Simulation summary

| Crystal | Symmetry | Method | Result |
|---|---|---|---|
| europium copper phosphide (EuCuP) | No. 194 | HSE06 | calculated VBM–CBM gap 0.00 eV |
| PtSbSe | No. 198 | r²SCAN | bare plasma frequency ω<sub>pl</sub> 3.35 eV; RMS Fermi velocity 4.45 ×10⁵ m/s; product of electrical resistivity ρ and carrier mean free path λ 21.4 ×10⁻¹⁶ Ω m² |
| Nb-W-Al compound Nb<sub>14</sub>WAl | No. 123 | r²SCAN | interband ε<sub>2</sub> at 0.5 eV 107; interband ε<sub>2</sub> at 0.75 eV 79; interband ε<sub>2</sub> at 1 eV 53; interband ε<sub>2</sub> at 1.25 eV 42; interband ε<sub>2</sub> at 1.5 eV 31; interband ε<sub>2</sub> at 2 eV 19 |
| calcium antimonide (CaSb<sub>2</sub>) | No. 63 | r2SCAN+rVV10 | wavelength of the dip in reflectivity 480 nm; reflectivity at the dip wavelength 45 % |
| Ta-Cr compound TaCr | No. 194 | r²SCAN | formation enthalpy 0.10 eV per atom |
| La-Ni-Ag compound La<sub>3</sub>Ni<sub>8</sub>Ag | No. 160 | r²SCAN | ⟨ε<sub>2</sub>^inter⟩ (800–2500 nm) 48 |
| BaSrMnWO6 | F-43m | r2SCAN+U | rate of change of the band gap with pressure -53.0 meV/GPa; calculated derivative of the band gap with respect to ln V 7.35 eV; calculated derivative of the smallest direct gap with respect to ln V 7.35 eV; relative change in magnetic moment per unit volumetric strain, (dM/M)/(dV/V) 0.11; hydrostatic bulk modulus 139 GPa |
| Sc-Ir-Au compound Sc<sub>5</sub>Ir<sub>4</sub>Au | No. 123 | r²SCAN | 11 component of the elastic stiffness tensor in Voigt notation 267 GPa; 12 component of the elastic stiffness tensor in Voigt notation 103 GPa; 13 component of the elastic stiffness tensor in Voigt notation 118 GPa; 33 component of the elastic stiffness tensor in Voigt notation 237 GPa; 44 component of the elastic stiffness tensor in Voigt notation 76.3 GPa; 66 component of the elastic stiffness tensor in Voigt notation 69.9 GPa |
| langbeinite-type Mo<sub>3</sub>Mg<sub>2</sub>Tl<sub>2</sub>O<sub>12</sub> | - | r²SCAN | conduction-band effective mass 17.00 m_e |
| Nb6NiAs2 | P-62m | r²SCAN | ratio of absorption cross-section to particle volume for a small sphere suspended in water at wavelengths of 400 to 700 nm 11 μm²/μm³; ratio of absorption cross-section to particle volume for a small sphere suspended in water at wavelengths of 700 to 1350 nm 4.2 μm²/μm³ |
| Tl<sub>2</sub>Cu<sub>3</sub>Se<sub>6</sub>O<sub>18</sub> | No. 2 | r²SCAN | shear modulus G 16.9 GPa; elastic modulus (E) 42.4 GPa; Poisson coefficient 0.26; calculated density 5.38 g cm⁻³; hydrostatic bulk modulus 24.7 GPa; universal anisotropy index (5G_V/G<sub>R</sub> + K<sub>V</sub>/K<sub>R</sub> − 6) 1.7 |
| barium calcium manganese chloride (BaCaMn<sub>2</sub>Cl<sub>8</sub>) | No. 147 | r2SCAN+U+rVV10 | formation enthalpy -2.13 eV per atom |
| C<sub>2</sub>H<sub>2</sub>CuN<sub>3</sub> | No. 2 | r2SCAN+rVV10 | number of electrons in occupied 3d states per Cu atom 9.7; DOS-weighted average of E − E<sub>VBM</sub> over occupied Cu 3d states -1.01 eV; number of electrons in occupied 2p states per C atom 2.2; DOS-weighted average of E − E<sub>VBM</sub> over occupied C 2p states -6.52 eV; number of electrons in occupied 2p states per N atom 3.3; DOS-weighted average of E − E<sub>VBM</sub> over occupied N 2p states -5.80 eV |
| FrPH<sub>2</sub> | No. 59 | r2SCAN+rVV10 | conduction-band effective mass 0.38 m_e |
| Hf-Fe-Pt compound Hf<sub>6</sub>FePt<sub>2</sub> | No. 38 | r²SCAN | average volume per atom 19.0 Å³/atom |
| cobalt gallium titanium oxide (CoGa<sub>2</sub>TiO<sub>6</sub>) | No. 146 | r2SCAN+U | average volume per atom 10.0 Å³/atom |